| Formula | System | Functional | Remark | Relative stability of substitutional H (energy above the lowest-energy H state there) [eV] | Relative energy of interstitial H, referenced to the most stable H state there [eV] |
|---|---|---|---|---|---|
| in-plane H diffusion at the Ir(111)/TiN(111) coincidence interface (Ti-terminated TiN) | matched at 16:13 surface cells, rotated by 13.9°, TiN strained by 0.8% and 0.8% | r2SCAN meta-GGA | this method missed its lab check; an idealized interface | 0.94 | 0.00 |
| H diffusion along the Σ13 (320)[001] symmetric tilt grain boundary in fcc Cu | - | DFT (PBEsol) | the same calculation in r2SCAN missed its lab check | 0.28 | 0.00 |